Computed values

According to revPBE, BaHfO2S in P4mm (remark: doubtful: it includes the strain energy of another functional's geometry) has a formation energy per atom of -2.81 eV atom⁻¹.

According to GGA-PBEsol, Ge$_{3}$N$_{4}$ in P31c, trigonal has a formation energy per atom of -0.20 eV atom⁻¹. As measured, Ge3N4 (phase not stated) has a formation enthalpy of -15.7 kcal/mol (298 K).

At the r²SCAN level, PbGe$_{5}$C$_{2}$ in P3m1, trigonal (remark: doubtful: it includes the strain energy of another functional's geometry) shows a formation energy per atom of 0.60 eV atom⁻¹.

At the r²SCAN level, In3Ga2AlP6 in Cm (remark: doubtful: it includes the strain energy of another functional's geometry) shows a formation energy per atom of -0.45 eV atom⁻¹.

According to MS2, cubic Hf3N4 in I-43d (remark: doubtful: it includes the strain energy of another functional's geometry) has a formation energy per atom of -1.71 eV atom⁻¹.

According to GGA-PBE, InGaAs2 in Cm (Cm order with 44% unlike pairs) has a formation energy per atom of -0.28 eV atom⁻¹.

At the GGA-PBE level, BiLiO$_{2}$ in R$\bar{3}$m, rhombohedral shows a formation energy per atom of -1.30 eV atom⁻¹.

According to GGA-PBE, Hf3Nb3SnSb in R3 (remark: doubtful: it includes the strain energy of another functional's geometry) has a formation energy per atom of -0.19 eV atom⁻¹.

At the PET-OMAD-S (machine-learned potential) level, ordered Sc$_{0.5}$In$_{0.5}$N in P4/mmm, tetragonal shows a formation energy per atom of -0.90 eV atom⁻¹.

According to TPSS, HfSi$_{3}$C$_{2}$Ge$_{2}$ in P3m1, trigonal (remark: doubtful: it includes the strain energy of another functional's geometry) has a formation energy per atom of 0.02 eV atom⁻¹.

According to MACE-MPA-0 (machine-learned potential), a two-dimensional crystal of AsSbSeTe$_{2}$ has a formation energy per atom of -0.12 eV atom⁻¹.

At the PBE+D4 level, GaInAsSb in Pm, monoclinic shows a formation energy per atom of -0.13 eV atom⁻¹.

According to PET-OMAD-S (machine-learned potential), In$_{2}$B$_{3}$As$_{5}$ in Imm2, orthorhombic has a formation energy per atom of 0.14 eV atom⁻¹.

According to PBE+U, Ag$_{3}$V$_{4}$CaO$_{12}$ in Im$\bar{3}$, cubic has a formation energy per atom of -1.94 eV atom⁻¹.

According to optB88-vdW, Al$_{2}$MoTi in Amm2, orthorhombic (remark: doubtful: it includes the strain energy of another functional's geometry) has a formation energy per atom of -0.25 eV atom⁻¹.

At the LDA level, HgK$_{2}$F$_{4}$ in I4/mmm, tetragonal shows a formation energy per atom of -2.32 eV atom⁻¹.